Calculated properties

NaCl-type tin telluride / r2SCAN with spin-orbit coupling / inversion energy by r2SCAN (negative if inverted): -0.14 eV
rhombohedral Bi₂SnSe₄ [R-3m, rhombohedral] / r2SCAN with spin-orbit coupling / inversion energy by r2SCAN (negative if inverted): -0.10 eV
tetragonal ordered InSb₀.₅P₀.₅ [I-42d, tetragonal] / r2SCAN with spin-orbit coupling / inversion energy by r2SCAN (negative if inverted): 0.39 eV
tetragonal ordered Hg₀.₄Cd₀.₄Zn₀.₂Se [I-4m2, tetragonal] / r2SCAN with spin-orbit coupling / inversion energy by r2SCAN (negative if inverted): 0.31 eV